crystal  space group  system  functional  remark  result
NiCoTaSi$_3$  No. 160  (11-20) facet, 9.6 Å film  r2SCAN  -  average nearest-neighbor distance ⟨d$_{NN}$⟩ 2.297 Å; separation of the film's two opposite outermost atomic planes 7.840 Å; minimum distance between any two atoms 2.244 Å
NiNbGe  No. 139  Ga-on-Ge substitution, 1 in 10  r2SCAN+SOC  -  DOS within ~0.4 eV of E$_F$ 0.622 states/eV per atom
Ni$_3$Pt$_2$Co$_2$  No. 166  (11-20) facet, 5.2 Å film  EAM (force field)  -  surface energy γ 2.4 J/m^2
U$_2$O$_2$Te  No. 139  (1 0 1) facet, 7.4 Å film  vdW-DF2  doubtful  theoretical electronic band gap 0.0 eV
Tl$_6$Sr$_3$AsP$_5$  No. 8  -  r2SCAN  -  E$_{mix}$ (ref. SrTl$_2$As$_2$ and SrTl$_2$P$_2$, both R-3m) 1.414 meV per atom
Al$_3$NiCoRh  No. 99  Pt-on-Rh substitution, 1 in 4  PBEsol+DMFT  -  largest persistent d-electron local moment in the paramagnet 0.318 μB; largest instantaneous d-shell moment m$_{inst}$ 1.346 μB
TiZr$_3$La$_2$Ba$_2$N$_{10}$  No. 107  -  PET-MAD-S 1.6 (machine-learned potential)  -  cell volume per atom 16 A^3/atom
Hf$_3$S$_2$Se$_3$Te  No. 8  ultrathin sheet, 2 layers  HSE06+D3  -  conduction band minimum below the vacuum level 4.8 eV
KBH$_4$  No. 137  -  DD-RSH-CAM  -  theoretical widest gap in the density of states around E$_F$ 9.975 eV; theoretical HOMO-LUMO gap 9.975 eV
Sc$_4$PAsSb$_2$  No. 74  -  PET-OMat-S (machine-learned potential)  -  G$_H$ 39.90 GPa; aggregate Young's modulus Y (VRH) 101.9 GPa; highest Gamma-point phonon wavenumber of the calculated cell 290.2 cm⁻¹; ν$_{VRH}$ 0.277; longitudinal sound speed in the polycrystalline material 5.156 km s⁻¹; polycrystalline shear wave velocity 2.863 km s⁻¹
GaY$_2$Te  No. 166  -  PBEsol  -  DOS within ~0.4 eV of E$_F$ 0.459 states/eV per atom
AgYLaCa  No. 99  (1 1 0) facet, 7.7 Å film  PBEsol  -  surface energy γ 0.8 J/m^2